First-principles data

Task: estimate the r2SCAN+U result for Ge1 Mn2 O6 Zn1 (space group R3, no. 146) (for T = 300 K).
Answer: lattice thermal conductivity (a) 7.5 W/(m K), lattice thermal conductivity (b) 7.5 W/(m K) and lattice thermal conductivity (c) 4.9 W/(m K)

Task: estimate the r2SCAN+U result for Mn1 O5 Ti2 (space group Cmcm, no. 63).
Answer: vibrational free energy (50 K) 69 meV/atom, vibrational free energy (100 K) 68 meV/atom, vibrational free energy (200 K) 60 meV/atom, vibrational free energy (298 K) 45 meV/atom, vibrational free energy (600 K) -36 meV/atom and vibrational free energy (1000 K) -199 meV/atom

Task: estimate the r2SCAN and r2SCAN+rVV10 result for Pt1 Rb2 Se2 (space group Immm, no. 71).
Answer: static dielectric constant 8.2

Q: What does HSE06 + SOC give for TlMo3Te3 (space group P63/m)?
A: The undoped Seebeck coefficient with scattering by density of states (300 K) is 23 μV/K, the undoped Seebeck coefficient with scattering by density of states (600 K) is 9 μV/K and the undoped Seebeck coefficient with scattering by density of states (900 K) is 8 μV/K.

Q: What does r2SCAN give for Cu1 In1 Mo2 O8 (space group C2/c, no. 15) (for T = 600 K)?
A: The cubic forces at classical thermal displacements percent of harmonic is 21, the four phonon percent of heat carrying phonons scattering is 21 and the tunnelling percent of conductivity is 36.

Q: What does r2SCAN+U give for Cr1 F6 K1 Zn1 (space group P-31c, no. 163) (for T = 300 K)?
A: The cubic forces at classical thermal displacements percent of harmonic is 20, the four phonon percent of heat carrying phonons scattering is 13 and the tunnelling percent of conductivity is 14.

Task: estimate the r2SCAN result for Ge1 Ni1 Pd1 (space group P4/nmm, no. 129).
Answer: plasma energy (a) 3.5 eV and plasma energy (c) 3.3 eV

Q: What does r2SCAN and r2SCAN+rVV10 give for Ba5 In4 S7 Te4 (space group Imm2, no. 44)?
A: The static dielectric constant is 11.7.